Within PBEsol on r2SCAN geometries, $\mathrm{Al_{i}}$ in ZrB$_2$ in No. 191 (remark: not checked against measurements; may not be converged with the cell's size; it pushes an atom of B off its site) is found to have a heat of solution of Al from bulk aluminum of 8.26 eV.